The reaction Ru(dmpd)* + H2 → RuH(dmpd)* + H* (with that H on an atom that held the fragment) on amorphous SiO2 with 4.1 OH per nm², carrying the product of O-H* + Ru(dmpd)2 → O-Ru(dmpd)* + Hdmpd (simulation cell cross-section 1.45 nm²) was studied in r²SCAN+rVV10 (remark: one patch of a glass that a learned potential made; the precursor's own reaction is doubtful; the slab has a lower form), where its H–O separation at the saddle point for the bond that forms equals 1.27 Å, its Ru–H separation at the saddle point for the bond that forms equals 1.76 Å, its interatomic H–H distance at the TS for a bond that breaks equals 1.03 Å and its lower bound on ν_imag of the transition state equals 866 cm^-1.